[r²SCAN+rVV10] Q³ α-cristobalite SiO2(101) surface (4.9 SiOH nm⁻²), band of the Si-O stretch of O bonded to Mg and Si (one mode per cell) at the reacting site after the step Mg-O-H* + Hf(NMe2)4 → Mg-O-Hf(NMe2)3* + HNMe2 (earlier: MgCp2 binds at O-H and loses Cp as CpH, then H2O replaces the grafted group's Cp with OH, releasing CpH), 1.6 nm² cell (remark: not checked against measurements; the product may have lower forms): IR intensity per cell with the field normal to the surface = 190 km/mol